DFT results

| Crystal | Space group | System | Theory | Specific surface energy [J m⁻²] |
|---|---|---|---|---|
| Y3C2(0001) surface | No. 166 | terminated by Y over C | r2SCAN+rVV10 | 0.7 |
| ThP7 | P212121 | (010) surface, ending in P over half a plane of P and 3 P | DFT (r2SCAN) | 0.7 |
| silver titanate (Ag2TiO3) | No. 15 | (31-1) surface plane, terminated by a half-occupied layer of O over a half-occupied layer of O and Ag | DFT (r2SCAN) | 0.5 |
| NaKSO4(01-12) surface | No. 164 | terminated by 2 O over O | DFT (r2SCAN) | 0.4 |
| AlB2-type zirconium diboride(10-10) surface | - | terminated by a half-occupied layer of Zr over B | DFT (r2SCAN) | 3.8 |
| CaSn4Te5 | I4/mmm | (110) surface, ending in CaSn4Te5 over CaSn4Te5 | r2SCAN+rVV10 | 0.4 |
| PdMg4La(001) surface | No. 51 | terminated by La over 2 Mg | DFT (r2SCAN) | 1.0 |
| Sc6O(0001) surface | No. 162 | terminated by a half-occupied layer of O over 3 Sc | DFT (r2SCAN) | 1.3 |